First-principles data

Within mBEEF, a Ge dopant on an As site (site 2 of 2) in In6PAs2Sb3 in P3m1 (1 in 6) (remark: doubtful: it includes the strain energy of another functional's geometry) is found to have an energy of substitution of 1.2 eV. Hf substituting for Ag in Ti2Ag in I4/mmm (1 in 9) was studied in PET-OMAD-S (machine-learned potential), where its energy of substitution equals 0.8 eV. A Ga dopant on a B site in V5BGe3 in P6_3/mcm (1 in 4) was studied in OFR2 (remark: doubtful: it includes the strain energy of another functional's geometry), where its energy of substitution equals 2.0 eV. Within HSE06, Zr substituting for U in USi3 in Pm-3m (1 in 8) is found to have an energy of substitution of 0.6 eV. Within HSE06, a Ge dopant on a Mn site (4-fold site) in cubic LaMn7O12 (1 in 14) (remark: doubtful: it includes the strain energy of another functional's geometry) is found to have an energy of substitution of 1.6 eV. A Mn dopant on a Sn site in Ca2SnO4 in Pbam (1 in 8) was studied in PBEsol, where its energy of substitution equals 0.5 eV. A Ga dopant on a Zn site (site 1 of 2) in Cd3ZnS4 in P3m1 (1 in 6) was studied in HSE06 (remark: doubtful: it includes the strain energy of another functional's geometry), where its energy of substitution equals 1.6 eV. A Ge dopant on an Al site in Rh3Al in I4/mmm (1 in 8) was studied in r2SCAN+rVV10, where its energy of substitution equals 1.0 eV. Within BEEF-vdW, Cr on a lattice site in α-Co in P6_3/mmc (1 in 36) (remark: doubtful: it includes the strain energy of another functional's geometry) is found to have an energy of substitution of 0.4 eV. A Te dopant on a Se site (site 1 of 3) in TaSn3S4Se4 in Pm (1 in 8) was studied in HSE06+D3(BJ), where its energy of substitution equals 0.5 eV. An I dopant on a Se site (site 1 of 2) in TaSe2 in Cm (1 in 24) was studied in r2SCAN+D3(BJ), where its energy of substitution equals 0.0 eV. Within r2SCAN+rVV10, an Ag dopant on an Ir site in Mg4IrZn in I4/m (1 in 10) (remark: doubtful) is found to have an energy of substitution of 1.1 eV. Within PET-OMat-S (machine-learned potential), a Te dopant on a Sb site (next to 4 Al) in In2Al3As3Sb2 in Imm2 (1 in 10) is found to have an energy of substitution of -0.3 eV. Within PET-OMat-S+D3(BJ) (machine-learned potential), an In dopant on a Pb site in SrCaPb in Pnma (1 in 8) is found to have an energy of substitution of 0.8 eV. Lu substituting for Hf in HfSe3 in P21/m (1 in 8) was studied in optB88-vdW (remark: doubtful: it includes the strain energy of another functional's geometry), where its energy of substitution equals 0.1 eV. Within PBEsol, Ge substituting for Al (site 2 of 3) in ScIn2Al3N6 in Cm (1 in 9) is found to have an energy of substitution of 3.3 eV. Within SCAN+rVV10, a Ga dopant on a Mo site in scheelite-type SrMoO4 (1 in 4) (remark: doubtful: it includes the strain energy of another functional's geometry) is found to have an energy of substitution of 8.3 eV. Within PBEsol, a Rh dopant on a Zr site in AlB2-type ZrB2 in P6/mmm (1 in 8) is found to have an energy of substitution of 4.3 eV. A Ta dopant on a Hf site in HfIrCu4 in F-43m (1 in 4) was studied in PBEsol, where its energy of substitution equals 0.7 eV. A Cl dopant on a S site in TiS in P-6m2 (1 in 27) was studied in PET-OMAD-S (machine-learned potential), where its energy of substitution equals 1.4 eV. Lu substituting for Y in Y3Ge5 in P-62c (1 in 12) was studied in r2SCAN+rVV10, where its energy of substitution equals 0.4 eV. Mo substituting for Ti in Ti2Ru in I4/mmm (1 in 18) was studied in LDA (remark: doubtful: it includes the strain energy of another functional's geometry), where its energy of substitution equals 0.3 eV. A Sn dopant on a Fe site in epsilon-FeSi (1 in 16) was studied in BLYP (remark: doubtful: it includes the strain energy of another functional's geometry), where its energy of substitution equals 3.9 eV. A F dopant on a N site in Ti2AlN in P6_3/mmc (1 in 8) was studied in SevenNet-l3i5 (machine-learned potential), where its energy of substitution equals 0.7 eV.